DFT results

crystal, space group, system, method, remark, result
melt-quenched amorphous InGaZnO4 (quench rate 3 K/ps), -, O atom (of those within 4 Å) whose 1s level changes most at an O vacancy (charge +2), HSE06 ΔSCF on r2SCAN geometries, "not checked against measurements; a learned potential made the glass; without the cell's charged background, about 0.2 eV higher per unit of positive charge; some sites aren't minima in HSE06; some sites include a lasting rearrangement of the glass", "core-level O 1s binding-energy shift (relative to its element's mean in the defect-free film, mean over the 3 sites where it's bonded to 1 In, 1 Ga and 1 Zn) -0.08 eV; core-level O 1s binding-energy shift (relative to its element's mean in the defect-free film, mean over the 3 sites where it's bonded to 1 In, 1 Ga and 2 Zn) 0.45 eV"
cubic gallium arsenide, -, "chlorine replacing arsenic (Cl_As), +2 charge state, excluding phonon scattering by free carriers", PBEsol (partly with r2SCAN force constants) + T-matrix and Boltzmann transport, the same calculation in r2SCAN missed its lab check on dopants that give free carriers; the defect's scattering is probably a little low, lattice thermal conductivity at 300 K (1e17 defects/cm³) 35.9 W/(m K); lattice thermal conductivity at 300 K (1e18 defects/cm³) 35.1 W/(m K); lattice thermal conductivity at 300 K (1e19 defects/cm³) 30.4 W/(m K); lattice thermal conductivity at 300 K (1e20 defects/cm³) 18.0 W/(m K); lattice thermal conductivity at 300 K (1e21 defects/cm³) 6.90 W/(m K)
α-cristobalite SiO2(101) with 4.9 single silanols per nm², -, "C atom (in C7H20HfN3; bonded to 2 H, N and C; one of 2 alike) of the adsorbed product of the step O-Hf(NEtMe)3* + MeNH2 → O-Hf(NHMe)(NEtMe)2* + HNEtMe (earlier: Hf(NEtMe)4 binds at O-H and loses NEtMe as HNEtMe), coverage 0.61 per nm²", HSE06 ΔSCF on r2SCAN+rVV10 geometries, not checked against measurements; the product may have lower forms, "core-level C 1s binding-energy shift (relative to C bonded to 2 H, N and C in gaseous Hf(NEtMe)4) -0.19 eV"
hafnium oxide, -, "recoiling O atom, monoclinic baddeleyite structure, axes a < b < c, β = 99°, bonded to 4 Hf, 192-atom cell at 0 K, kicked along [0.99 -1 -0.94], 71° from pointing at a bonded neighbour, on a line that passes 0.1 Å from the O atom 3.6 Å ahead, one trajectory after a recoil of 14.3 eV", PBEsol on r2SCAN geometries, not checked against measurements, energy stored in the relaxed damage 4.86 eV
"ZrO2, tetragonal, S.G. P42/nmc, cation sites 6.25% Al and 6.25% Ta", -, "in-plane cell vectors of the polar phase's (001) plane scaled by +2% biaxial strain, own orientation of lowest energy, one special quasi-random Zr28Al2Ta2O64 cell", r2SCAN+rVV10, "not checked against measurements; the tetragonal cell is distorted, and is tetragonal only on average", shortest edge of the pseudocubic cell 5.028 Å; middle edge of the pseudocubic cell 5.120 Å; longest edge of the pseudocubic cell 5.378 Å
uncovered TiN(100) vs. amorphous Si3N4 functionalized with NH2 at 4.3/nm² and NH at 4.3/nm², -, "initial uptake of tricarbonyl(1,3-cyclohexadiene)ruthenium after the inhibitor pyridine (100 Pa; a layer with a one-molecule gap in each cell wherever it stays), precursor partial pressure 10 Pa", transition-state theory on r2SCAN+rVV10 (no better than guessing on published processes), "this method missed its lab check on sticking probabilities; first steps on ideal surfaces, not a film's selectivity; one patch of a glass that a learned potential made; the limits are for a further step that takes 1 s or no time; the slab has a lower form; this approach missed its lab check on selectivity; uptake on TiN(100) may be too low", lower limit of log10 of the uptake rate on TiN(100) over that on Si3N4 (150 °C) -5.8; lower limit of log10 of the uptake rate on TiN(100) over that on Si3N4 (250 °C) -7.4; lower limit of log10 of the uptake rate on TiN(100) over that on Si3N4 (350 °C) -8.6; upper limit of log10 of the uptake rate on TiN(100) over that on Si3N4 (150 °C) -4.1; upper limit of log10 of the uptake rate on TiN(100) over that on Si3N4 (250 °C) -3.7; upper limit of log10 of the uptake rate on TiN(100) over that on Si3N4 (350 °C) -3.5
"(benzene)(1,3-cyclohexadiene)ruthenium adsorbed on amorphous Al2O3 with 7.2 OH per nm²", -, "adsorbed as the whole molecule, 0.90 per square nanometre", r2SCAN+rVV10, "one small patch, and a learned potential made the glass; the surface is metastable, as it has a lower form", deformation energy of the surface 0.06 eV; deformation energy of the adsorbate 0.02 eV; interaction energy of the deformed adsorbate and surface -1.05 eV; nonlocal dispersion term of the adsorption energy -0.62 eV
a-Al2O3/a-SiO2 stack, -, Si atom (bonded to 3 O at 1.62 to 1.63 Å and 1 Si at 2.31 Å; 1.5 Å from the defect's centre; 1.0 Å into the amorphous SiO2 from the interface) at an O vacancy (charge 0; 1.7 Å into the amorphous SiO2 from the interface) in a stack, PBEsol ΔSCF on HSE06 geometries, atoms' shifts narrowly missed their lab check; one small model of the interface; the frozen core made Si's shifts 12% too large in test molecules, core-level Si 2p binding-energy shift (relative to the same atom without the defect) -0.61 eV; initial-state part of the Si 2p shift (relative to the same atom without the defect) -0.20 eV; final-state (screening) part of the Si 2p shift (relative to the same atom without the defect) -0.41 eV
clean (110) surface of NiAl, -, "O atom (bonded to 2 Al and Ni of the surface; one of 2 alike) of reacted O2 (split into 2 × O (on Al and Ni)), adsorbate coverage of 1.08 per nm²", r2SCAN on r2SCAN+rVV10 geometries, other products may be lower, "Bader charge of O (ground state) -1.51 e; Bader charge of O (with the core hole, counting its charge) -0.95 e; adsorbate's gain of Bader electrons with the core hole (which overstates the charge transfer) 0.44"
CH3CH2CH2 on Co/Si-terminated CoSi2(110), -, -, RPBE//rev-vdW-DF2, the same calculation in rev-vdW-DF2 missed its lab check, formation energy (against CH4(g) and H2(g)) 2.28 eV
amorphous Ga-Zn oxide (Ga:Zn = 2:1), -, "Ga atom (neighbours O at 1.84, 1.88, 1.90 and 1.92 Å; nearest metal Ga at 3.02 Å; 6.54 Å from the defect) at an O vacancy (charge +1; the missing O was bonded to 3 Ga; nearest metals Ga at 1.5 Å, Ga at 2.2 Å, Ga at 2.6 Å, Zn at 3.3 Å and Ga at 3.3 Å)", HSE06 on r2SCAN geometries, a learned potential made the glass; this form is never the stable one in HSE06, net s spin on the atom (in its PAW sphere) 0.008 electrons; net p spin on the atom (in its PAW sphere) 0.007 electrons; net d spin on the atom (in its PAW sphere) 0.001 electrons
amorphous Ga-Zn mixed oxide with a molar Ga-to-Zn ratio of 1:5, -, "Zn atom (bonded to 3 O and 1 H; to 4 O without the defect; 1.66 Å from the defect) at an O vacancy holding one H (charge +1; as H on metal; the missing O was bonded to 4 Zn; nearest metals Zn at 1.7 Å, Zn at 2.1 Å, Zn at 2.7 Å, Zn at 2.7 Å and Ga at 3.2 Å)", LAK on r2SCAN geometries, such values missed their lab check; a learned potential made the glass, quadrupole coupling C_Q of ⁶⁷Zn 17.8 MHz
CH2NH* fragmentation step giving CH2* + NH* on an W(110) slab, -, -, harmonic transition-state theory on rev-vdW-DF2, this method missed its lab check on barriers, "log10 of the forward rate constant in s⁻¹ (200 °C) 6.7; log10 of the forward rate constant in s⁻¹ (300 °C) 7.8; log10 of the forward rate constant in s⁻¹ (400 °C) 8.7; log10 of the backward rate constant in s⁻¹ (300 °C, per site at unit coverages) -3.4; log10 of the reaction probability per collision from the gas (300 °C) 0.0"
an N dangling bond (backed by three Ga) near the interface of Si3N4 on the polar faces of Al0.25Ga0.75N, -, "0.9 Å into the Al0.25Ga0.75N from interface 2, the N face, (000-1), of Al0.25Ga0.75N against Si3N4, total charge 0, reaction: N-H + H′2 → N-H′ + HH′", r2SCAN+rVV10 + transition-state theory with a kT/h prefactor, "one path at one site in one model; an end point may not be fully relaxed; more than one step, with one saddle converged; not checked against measurements", log10 of the zero-point-corrected forward rate per second (at 125 °C) 2.5; log10 of the zero-point-corrected forward rate per second (at 400 °C) 7.0
180° domain wall on the (10-10) plane in wurtzite Al0.667Gd0.333N, -, "IDB* (zigzag) domain wall, one random supercell of 216 sites, no configurational averaging", PBEsol on r2SCAN+rVV10 geometries, not checked against measurements; the walls aren't all flat, "wall energy 98 mJ/m²; mean barrier for the wall to move one step, held flat 342 mJ/m²"
single gas-phase pair of neutral He and Zn atoms, -, "lowest state identified, atoms colliding head-on, vs. initial relative kinetic energy", scalar-relativistic Hartree-Fock, not checked against measurements, distance of closest approach (at 1 eV) 1.900 Å; distance of closest approach (at 3 eV) 1.438 Å; distance of closest approach (at 10 eV) 1.068 Å; distance of closest approach (at 30 eV) 0.810 Å; distance of closest approach (at 100 eV) 0.555 Å; distance of closest approach (at 300 eV) 0.3688 Å
Y2O3 in the amorphous state, -, -, r2SCAN on r2SCAN+rVV10 cells, a learned potential made the glass, static dielectric constant 17.87; electronic dielectric constant 3.85
an isolated pair of neutral Kr and Rb atoms, -, "lowest electronic state found, classical scattering by the repulsive part of the potential, Rb striking Kr at rest, by laboratory energy", scalar-relativistic r2SCAN, not checked against measurements, nuclear stopping cross section (at 202 eV) 535 eV Å²; nuclear stopping cross section (at 606 eV) 915 eV Å²; nuclear stopping cross section (at 2020 eV) 1540 eV Å²; nuclear stopping cross section (at 6060 eV) 2430 eV Å²
Al(CH3)/Ru(0001), -, periodic surface cell of 1.02 square nanometres, RPBE//rev-vdW-DF2, not checked against measurements, "mean formation energy per adsorbate (1.0 per nm², against Al(s), CH4(g) and H2(g)) -0.64 eV; mean formation energy per adsorbate (5.9 per nm², against Al(s), CH4(g) and H2(g)) -0.75 eV; mean formation energy per adsorbate (6.9 per nm², against Al(s), CH4(g) and H2(g)) -0.72 eV; mean formation energy per adsorbate (8.8 per nm², against Al(s), CH4(g) and H2(g)) -0.48 eV; mean formation energy per adsorbate (9.8 per nm², against Al(s), CH4(g) and H2(g)) -0.29 eV; mean formation energy per adsorbate (11.8 per nm², against Al(s), CH4(g) and H2(g)) 0.24 eV"
amorphous oxide with a metal composition of In:Ga:Zn = 2:2:1, -, "O atom (bonded to 2 In, 1 Ga and 1 Zn at 1.89 to 2.15 Å), sample 5, generated by quenching, no defect introduced", LAK on r2SCAN geometries, such values missed their lab check; a learned potential made the glass, quadrupole coupling C_Q of ¹⁷O -2.57 MHz
bare (001) surface of C54-TiSi2, -, "surface Ti atom (bonded to 8 Si, and to F of the adsorbate; 0.1 Å above the adsorbate-free surface's top heavy atom) beside adsorbed atomic F, adsorbate coverage of 0.64 per nm²", RPBE ΔSCF on r2SCAN+rVV10 geometries, "its lab check passed, but had no case like this; the thin slab distorts; the surface is metastable, as it has a lower form; its calibration, in a metal, may not carry over", "core-level Ti 2p3/2 binding energy (from the Fermi level, calibrated to one measured line) 454.47 eV"
the gas-phase dissociative ionization e⁻ + ZrCl3(OEt) → ZrCl3⁺ + OEt + 2 e⁻, -, -, r2SCAN-D4//ωB97X-D3(BJ), not checked against measurements; a structure keeps a stray imaginary mode, thermochemical threshold energy at 0 K 12.60 eV
Ge(111) with a single chlorine atom chemisorbed on each first-layer germanium atom, -, "etch step (*Ge)3GeCl + H2O(g) + H2O(g) → (*Ge)3Ge(OH) + HCl(g) + H2O(g) (H2O replacing Cl, with a second H2O as the proton's relay), lateral cell size: 1.25 nm²", r2SCAN+rVV10, this method missed its lab check on barriers; a lower path may exist, "activation barrier (from the adsorbed state) 0.77 eV; transition-state energy (relative to the separated reactants) 0.27 eV; reverse barrier (from the adsorbed products) 0.45 eV; overall barrier (largest rise from any state to a later one, desorption included) 1.02 eV"
initially clean buckled-dimer Si(100)-p(2×2) with 13.5 F atoms added per nm², -, "one impact of a neutral 25 eV Ar atom, incident along the normal, aimed at a point 0.1 Å from the middle of the widest gap between the top atoms, on a line that passes 1.44 Å from F 0.5 Å below the top and 0.89 Å from Si 3.5 Å below the top, slab at 0 K, depths below the host's highest atom, negative above it", r2SCAN molecular dynamics, "one trajectory, not a mean", kinetic energy of the projectile (at 38.7 fs) 17.67 eV; kinetic energy of the projectile (at 46.1 fs) 13.40 eV; kinetic energy of the projectile (at 55.5 fs) 4.86 eV; kinetic energy of the projectile (at 181.6 fs) 0.20 eV; kinetic energy of the projectile (at 358.5 fs) 1.23 eV; kinetic energy of the projectile (at 469.5 fs) 0.33 eV
single gas-phase pair of neutral Ge and Mo atoms, -, "zero of energy at infinitely separated atoms, lowest electronic state obtained", scalar-relativistic CCSD(T), not checked against measurements, interaction energy (0.45 Å apart) 2849.1 eV; interaction energy (0.5 Å apart) 2101.9 eV; interaction energy (0.6 Å apart) 1104.6 eV; interaction energy (0.7 Å apart) 619.8 eV; interaction energy (0.8 Å apart) 372.8 eV; interaction energy (0.9 Å apart) 234.7 eV
Os, P63/mmc, "free-standing 0.87 nm diameter [10-10] nanowire, 20 atoms per repeat", RPBE on rescaled r2SCAN geometries, functionals differ widely on its moments, largest atomic magnetic moment 0.00 μB
"ZrO2:Y (Pca2₁, 6.25% cation-site substitution, 1.56% of O sites vacant for charge balance)", -, "0 GPa, Zr30Y2O63 quasirandom supercell, single configuration", HSE, not checked against measurements, lattice constant a 5.278 Å; lattice constant b 5.073 Å; lattice constant c 5.111 Å
bare Mo(110) substrate, -, "ordered monolayer of the carboxylic acid C7H6O2 (R-COOH → RCOO* + ½ H2, R = phenyl), packing density 3.58 molecules/nm², 1 per supercell", rev-vdW-DF2, "not checked against measurements; a carboxylate has bent over, and binds through its carbon too", "reaction energy per molecule (from the uncoated surface and the gas, negative if favourable) -2.63 eV; reaction energy per area (from the uncoated surface and the gas, negative if favourable) -9.4 eV/nm²"
"Al–Si co-doped polar o-phase ZrO2 (Pca2_1) with Al on 6.25% and Si on 3.12% of cation sites, compensated by vacancies on 1.56% of O sites", -, "0 GPa, Zr29Al2SiO63 quasirandom supercell, single configuration", GGA-PBEsol, the polar phase is strongly distorted, mean static permittivity (at fixed strain) 31.9; static permittivity along the long axis a (at fixed strain) 21.6; static permittivity along b (at fixed strain) 30.8; static permittivity along the polar axis c (at fixed strain) 43.3
single gas-phase pair of neutral Mn and Au atoms, -, "lowest state identified, atoms colliding head-on, vs. initial relative kinetic energy", scalar-relativistic ωB97M-V, not checked against measurements, distance of closest approach (at 1000 eV) 0.650 Å; distance of closest approach (at 3000 eV) 0.4699 Å
clean (110) surface of RuAl, -, "surface Ru atom (bonded to 6 Al and 4 Ru, and to O of the adsorbate; level with the adsorbate-free surface's top heavy atom; one of 4 alike) beside reacted H2O2 (split into 2 × OH (on Al and Ru)), adsorbate coverage of 1.00 per nm²", r2SCAN+rVV10, other products may be lower, shortest bond length Ru-Al 2.49 Å; longest bond length Ru-Al 2.84 Å; shortest bond length Ru-Ru 2.87 Å; longest bond length Ru-Ru 3.08 Å; bond length Ru-O (to the adsorbate) 2.22 Å
gas-phase dissociative ionization e⁻ + Co(C2Me2)(CO)(NO) → Co(C2Me2)(NO)⁺ + CO + 2 e⁻, -, C2Me2: 2-butyne, PBE0-D3(BJ)//ωB97X-D3(BJ), not checked against measurements; a ground state's spin is unsure, thermochemical threshold energy at 0 K 8.20 eV